First-principles data

K5NpO4(O2)2 [I-4] by r2SCAN -> formation energy per atom -1.88 eV/atom
Ti7Zr5O24 [P2] by r2SCAN -> electron effective mass 8.70 mₑ
Zn4Pt4Y3 [Immm] by r2SCAN -> formation energy per atom -0.97 eV/atom
C8H14N4NiO8 [C2/c] by r2SCAN+rVV10 -> nearest-neighbour O–H distance 0.98 angstrom, nearest-neighbour N–H distance 1.03 angstrom, nearest-neighbour C–H distance 1.08 angstrom, nearest-neighbour C–O distance 1.26 angstrom, nearest-neighbour C–N distance 1.31 angstrom, nearest-neighbour Ni–O distance 2.06 angstrom
CuRh2Mn [P4/mmm] by r2SCAN -> G 77.4 GPa, E 204 GPa, ν 0.32, theoretical density 10.2 g cm⁻³, bulk modulus of elasticity 189 GPa, universal elastic anisotropy (AU) 2.2
CoIr5Ga4 [P4/mmm] by r2SCAN -> atomic volume 13.7 Å^3/atom
Ga4PdCoSc2 [Amm2] by r2SCAN -> elastic stiffness constant C11 157 GPa, elastic stiffness constant C12 110 GPa, elastic stiffness constant C13 75.9 GPa, elastic stiffness constant C22 187 GPa, elastic stiffness constant C23 61.3 GPa, elastic stiffness constant C33 184 GPa
Ni7Y3Ge4 [C2/m] by r2SCAN -> number of electrons in occupied 4p states per Ge atom 3.2, occupied Ge 4p band centre relative to EF -3.48 eV
Bi2Ca2Ra2O [I4/mmm] by r2SCAN+rVV10 shifted to the HSE06 gap -> n∞ 2.96, ε∞ 8.77, refractive index at 589 nm 3.41, double refraction at long wavelengths 0.196, birefringence at 589 nm 0.272, direct optical absorption onset E_onset at 1 μm⁻¹ 0.95 eV
Ti3Sn5S12 [Pm] by r2SCAN+rVV10 -> occupied S 3p band centre relative to the VBM -3.00 eV
Re4Ge7 [P-4c2] by r2SCAN -> mh (∥ ab) 0.78 mₑ, effective mass of holes in the c direction 4.9 mₑ
Sr4Y2Fe6O15 [Fmm2] by r2SCAN -> Weiss temperature -855 K
LaLiSb2 [P4/nmm] by r2SCAN+rVV10 -> DOS at the Fermi level (SOC included) 0.20 per eV per atom
ZnLaCl5 [C2/c] by r2SCAN+rVV10 -> occupied Cl 3p band centre relative to the VBM -1.04 eV
SnAu2La2 [Immm] by r2SCAN -> 5d-projected local density of states at the Fermi level per eV per lanthanum atom 1.30, 4f-projected local density of states at the Fermi level per eV per lanthanum atom 0.11, 5d-projected local density of states at the Fermi level per eV per gold atom 0.062, 5s-projected local density of states at the Fermi level per eV per tin atom 0.054, 5p-projected local density of states at the Fermi level per eV per tin atom 0.33
Au3PtLa2 [Pmm2] by r2SCAN -> nearest-neighbour Pt–Au distance 2.69 angstrom, distance between nearest gold atoms 2.72 angstrom, nearest-neighbour La–Pt distance 3.11 angstrom, nearest-neighbour La–Au distance 3.18 angstrom
CaAg [Pm-3m] by r2SCAN -> C_abs/V of a small sphere in water (400–700 nm) 48 μm²/μm³, C_abs/V of a small sphere in water (700–1350 nm) 7.7 μm²/μm³
In2MnIO8 [Cmmm] by r2SCAN -> EFG Vzz (Mn) -2.72 ×10²¹ V/m², manganese electric field gradient (EFG) asymmetry parameter 0.16, magnitude of the Mn quadrupole coupling constant 21.7 MHz, highest Mn NQR frequency 6.47 MHz, EFG Vzz (In) 9.32 ×10²¹ V/m², indium electric field gradient (EFG) asymmetry parameter 0.31
Sn2PdRhBa [I-4m2] by r2SCAN -> reflectance at 450 nm 41 %, reflectance at 550 nm 42 %, reflectance at 633 nm 40 %, reflectance at 650 nm 43 %
BiCa4AsN [Cmcm] by r2SCAN+rVV10 -> average partial charge on calcium by Bader partitioning 1.39 e, average partial charge on bismuth by Bader partitioning -1.78 e, average partial charge on arsenic by Bader partitioning -1.91 e, average partial charge on nitrogen by Bader partitioning -1.89 e
SrCrO3 [P4/mbm] by r2SCAN+U -> atomic volume 11.2 Å^3/atom
Cm2H4Se [R-3m] by r2SCAN -> calculated energy gap 1.52 eV
PuPb2Rb3S6 [C2/m] by r2SCAN+rVV10 shifted to the HSE06 gap -> n∞ 2.67, ε∞ 7.11, refractive index at 589 nm 2.54, double refraction at long wavelengths 0.462, birefringence at 589 nm 0.183, direct optical absorption onset E_onset at 1 μm⁻¹ 0.80 eV
Ru5NbY2Si2 [P4/mbm] by r2SCAN -> formation energy per atom -0.70 eV/atom
Bi2Ag5F12 [C2/m] by r2SCAN -> electron effective mass 7.00 mₑ
C14H15N3OS2 [P-1] by r2SCAN+rVV10 -> calculated direct band gap 2.92 eV
K3Na2HgF9 [P-3m1] by r2SCAN -> number of electrons in occupied 3p states per K atom 6.0, occupied K 3p band centre relative to the VBM -10.56 eV, number of electrons in occupied 5d states per Hg atom 9.3, occupied Hg 5d band centre relative to the VBM -6.40 eV, number of electrons in occupied 2p states per F atom 5.7, occupied F 2p band centre relative to the VBM -2.03 eV
Mo5Ti [C2/m] by r2SCAN -> interband part of Im ε(ω) at a photon energy of 0.5 eV 93, interband part of Im ε(ω) at a photon energy of 0.75 eV 64, interband part of Im ε(ω) at a photon energy of 1 eV 52, interband part of Im ε(ω) at a photon energy of 1.25 eV 43, interband part of Im ε(ω) at a photon energy of 1.5 eV 35, interband part of Im ε(ω) at a photon energy of 2 eV 27
AgSr2Ge2 [C2/m] by r2SCAN -> reflectance at 450 nm 44 %, reflectance at 550 nm 41 %, reflectance at 633 nm 38 %, reflectance at 650 nm 39 %
Rb2AgRhBr6 [P-3m1] by r2SCAN+rVV10 shifted to the HSE06 gap -> calculated absorption edge offset above Eg 0.19 eV, direct optical absorption onset E_onset at 10 μm⁻¹ 3.05 eV, direct absorption coefficient at 589 nm 0.00 per μm, theoretical maximum power conversion efficiency of a 0.5 μm thick solar cell from direct absorption 13.5 %
MnNa2Se2S [C2/m] by r2SCAN -> electron density-of-states effective mass 4.0 mₑ, 300 K effective density of conduction-band states NC 2e+20 cm^-3, energy distance to the next-lowest conduction band with the same spin orientation 0.00 eV, effective hole mass 0.95 mₑ, density of states effective mass of holes 1.3 mₑ, Nv at 300 K 3.9e+19 cm^-3
CsMnF4 [P4/n] by HSE06 -> calculated direct band gap 3.74 eV